Calculated properties

Cl at the Σ5 (310)[001] symmetric tilt grain boundary in bcc W, substituting on the most compressed W site, one solute atom per 0.79 nm² / DFT (r2SCAN) (remark: this method missed its lab check) / segregation energy from a substitutional site in bulk W (negative if bound) -0.61 eV